{"formula": "ordered Ge0.375Si0.625", "sg": "Cm, no. 8", "case": "under uniaxial strain of +1% in the [100] direction", "xc": "GFN1-xTB (tight binding)", "energy relative to the unstrained cell [meV/atom]": 0.820, "uniaxial stress, positive in tension [GPa]": 1.173}